## ZrW3B4 in Pmm2
optB88-vdW results
remark: doubtful: it includes the strain energy of another functional's geometry
formation energy: -0.44 eV/atom

## ZnScInSSe3 in P1
r2SCAN results
formation energy: -1.11 eV/atom

## Ra4TeSeF4 in Cmmm
r2SCAN+rVV10 results
formation energy: -3.32 eV/atom

## GaS in Pnnm
LDA results
formation energy: -0.67 eV/atom
observed: GaS (P63/mmc): formation enthalpy -194.1 kJ/mol (298 K)

## CsLi2SbBr6 in R-3
PBEsol results
formation energy: -1.38 eV/atom

## LaPtP in P-6m2
RPA@r2SCAN results
formation energy: -1.41 eV/atom

## Ba4Zr3O10 in I4/mmm
WC results
formation energy: -3.30 eV/atom

## CaS2 in Cmcm
r2SCAN+D3(BJ) results
formation energy: -1.56 eV/atom

## SrCu3 in R-3m
PET-OMat-S (machine-learned potential) results
formation energy: -0.08 eV/atom

## HfCr5Ga2 in P-4m2
LDA results
formation energy: 0.02 eV/atom

## Ti2ZnNi3Al2 in P-4m2
r2SCAN-L results
formation energy: -0.53 eV/atom

## SrCd4 in I4/mmm
HSE06 results
formation energy: -0.24 eV/atom

## Pb2Hg4STe5 in P3m1
AM05 results
remark: doubtful: it includes the strain energy of another functional's geometry
formation energy: -0.13 eV/atom

## ScAg5 in P4/mmm
MACE-MPA-0 (machine-learned potential) results
formation energy: -0.11 eV/atom

## SrIn2PbCl6 in R3
r2SCAN results
formation energy: -1.62 eV/atom

## CsPb2F5 in I4/mmm
optB86b-vdW results
remark: doubtful: it includes the strain energy of another functional's geometry
formation energy: -2.57 eV/atom